DFT results

PtSb$_{2}$ (space group No. 225) by PBEsol => DOS within ~0.2 eV of E$_{F}$ 0.331 states/eV per atom, average band velocity magnitude at E$_{F}$ 7.248 10⁵ m/s
MnIrCoGe (space group No. 216), at 12 GPa by WC => DOS within ~0.2 eV of E$_{F}$ 0.265 states/eV per atom, average band velocity magnitude at E$_{F}$ 5.774 10⁵ m/s, spin polarization P close to the Fermi level 95.07 %, largest atomic spin magnetic moment 3.173 μ_B
ZrMoN (space group No. 129), -0.5% [110] uniaxial strain by r2SCAN => DOS within ~0.2 eV of E$_{F}$ 0.398 states/eV per atom, direction-averaged Drude plasma frequency 4.972 eV, orientationally averaged ρλ figure of merit 12.59 10⁻¹⁶ Ω m², energy relative to the unstrained structure 0.438 meV/atom, applied uniaxial stress (σ > 0 for tension) -2.095 GPa
Hf$_{2}$Pb (space group No. 63), lattice parameters set to Ti$_{2}$Pb values by r2SCAN => DOS within ~0.2 eV of E$_{F}$ 0.642 states/eV per atom
TiTaCu2Ge4 (space group P4mm) by r2SCAN => DOS within ~0.2 eV of E$_{F}$ 0.185 states/eV per atom
RuPdP (space group No. 216) by r²SCAN+SOC => DOS within ~0.2 eV of E$_{F}$ 0.391 states/eV per atom, average band velocity magnitude at E$_{F}$ 7.175 10⁵ m/s
AgCuSn (space group Amm2) by SCAN+rVV10 => DOS within ~0.2 eV of E$_{F}$ 0.315 states/eV per atom, average band velocity magnitude at E$_{F}$ 10.09 10⁵ m/s
Fe2P-type Pd$_{2}$Si by AM05 => DOS within ~0.2 eV of E$_{F}$ 0.199 states/eV per atom
Sc3Te2Se (space group P-3m1), -1.5% uniaxial strain along [0001] by HSE06 => DOS within ~0.2 eV of E$_{F}$ 0.562 states/eV per atom, energy relative to the unstrained structure 1.029 meV/atom, applied uniaxial stress (σ > 0 for tension) -0.956 GPa
Zr$_{3}$V$_{2}$Zn (space group No. 123) by r2SCAN (remark: not the ground state; doubtful) => DOS within ~0.2 eV of E$_{F}$ 1.494 states/eV per atom
Tl2Se3 (space group C2/c) by PBEsol => DOS within ~0.2 eV of E$_{F}$ 0.555 states/eV per atom
WPt$_{2}$SSe$_{5}$ (space group No. 156) by rVV10 => DOS within ~0.2 eV of E$_{F}$ 0.194 states/eV per atom, Hill shear modulus 26.27 GPa, aggregate Young's modulus Y (VRH) 66.25 GPa, elastic stiffness coefficient c$_{11}$ 137.2 GPa, elastic stiffness coefficient c$_{12}$ 41.18 GPa, elastic stiffness coefficient c$_{13}$ 27.87 GPa
Nb$_{2}$CrMn (space group No. 225) by PBEsol+SOC => DOS within ~0.2 eV of E$_{F}$ 0.808 states/eV per atom
MgIn$_{2}$P$_{2}$ (space group No. 166) by PBEsol => DOS within ~0.2 eV of E$_{F}$ 0.077 states/eV per atom, Hill shear modulus 32.05 GPa, aggregate Young's modulus Y (VRH) 81.97 GPa, elastic stiffness coefficient c$_{11}$ 109.8 GPa, elastic stiffness coefficient c$_{12}$ 36.81 GPa, elastic stiffness coefficient c$_{13}$ 34.49 GPa
SiC (space group No. 38) by MS1 => DOS within ~0.2 eV of E$_{F}$ 0.153 states/eV per atom
Ti$_{2}$ZnGa$_{3}$ (space group No. 166), lattice parameters set to Zr$_{2}$ZnGa$_{3}$ values by r2SCAN => DOS within ~0.2 eV of E$_{F}$ 0.617 states/eV per atom, direction-averaged Drude plasma frequency 2.511 eV, free-carrier plasma energy in the ab plane 2.574 eV, ħω_p,c 2.380 eV, orientationally averaged ρλ figure of merit 21.26 10⁻¹⁶ Ω m², basal-plane ρλ 20.45 10⁻¹⁶ Ω m²
MgLaNi$_{2}$P$_{2}$ (space group No. 164) by HSE06 => DOS within ~0.2 eV of E$_{F}$ 0.329 states/eV per atom, Hill shear modulus 66.04 GPa, aggregate Young's modulus Y (VRH) 168.3 GPa, elastic stiffness coefficient c$_{11}$ 236.0 GPa, elastic stiffness coefficient c$_{12}$ 76.42 GPa, elastic stiffness coefficient c$_{13}$ 81.79 GPa
Sr$_{4}$ZnMg (space group No. 123) by SG4 => DOS within ~0.2 eV of E$_{F}$ 0.893 states/eV per atom
Sc2TeS (space group R3m) by PBEsol => DOS within ~0.2 eV of E$_{F}$ 0.215 states/eV per atom, average band velocity magnitude at E$_{F}$ 2.984 10⁵ m/s
SrCuRuGe$_{2}$ (space group No. 119) by HSE06 => DOS within ~0.2 eV of E$_{F}$ 0.501 states/eV per atom
Ta$_{2}$Pd (space group No. 139) by PBEsol => DOS within ~0.2 eV of E$_{F}$ 0.879 states/eV per atom, average band velocity magnitude at E$_{F}$ 4.063 10⁵ m/s, direction-averaged Drude plasma frequency 5.847 eV, free-carrier plasma energy in the ab plane 6.000 eV, ħω_p,c 5.529 eV, orientationally averaged ρλ figure of merit 7.131 10⁻¹⁶ Ω m²
TaNi$_{2}$Ga (space group No. 123) by r²SCAN+rVV10 => DOS within ~0.2 eV of E$_{F}$ 0.660 states/eV per atom, average band velocity magnitude at E$_{F}$ 4.858 10⁵ m/s
Ti$_{2}$Ge (space group No. 129) by HSE12s => DOS within ~0.2 eV of E$_{F}$ 0.672 states/eV per atom
FeCoNi$_{2}$ (space group No. 123) by HSE06 => DOS within ~0.2 eV of E$_{F}$ 0.311 states/eV per atom, spin polarization P close to the Fermi level -49.43 %, largest atomic spin magnetic moment 3.376 μ_B
Ca$_{2}$AuPd (space group No. 225) by r2SCAN => DOS within ~0.2 eV of E$_{F}$ 0.461 states/eV per atom
NbCuAl (space group No. 194) by vdW-DF3-opt1 => DOS within ~0.2 eV of E$_{F}$ 0.415 states/eV per atom
YAu$_{2}$Si$_{2}$ (space group No. 139), lattice parameters set to YFe$_{2}$Si$_{2}$ values by LDA (VWN) => DOS within ~0.2 eV of E$_{F}$ 0.217 states/eV per atom
Li$_{2}$AgAl (space group No. 216) by rev-vdW-DF2 => DOS within ~0.2 eV of E$_{F}$ 0.328 states/eV per atom, average band velocity magnitude at E$_{F}$ 9.901 10⁵ m/s
YPdAg4 (space group R3m) by HSE06 => DOS within ~0.2 eV of E$_{F}$ 0.479 states/eV per atom
CoPt$_{4}$Ni (space group No. 123), +0.75% [100] uniaxial strain by r2SCAN => DOS within ~0.2 eV of E$_{F}$ 0.783 states/eV per atom, spin polarization P close to the Fermi level -53.52 %, largest atomic spin magnetic moment 2.236 μ_B, energy relative to the unstrained structure 0.841 meV/atom, applied uniaxial stress (σ > 0 for tension) 2.384 GPa
BaMgAu$_{2}$Sn (space group No. 119) by r2SCAN => DOS within ~0.2 eV of E$_{F}$ 0.474 states/eV per atom
LaScCu2 (space group Fm-3m) by PBEsol => DOS within ~0.2 eV of E$_{F}$ 0.920 states/eV per atom, direction-averaged Drude plasma frequency 4.651 eV, orientationally averaged ρλ figure of merit 10.61 10⁻¹⁶ Ω m²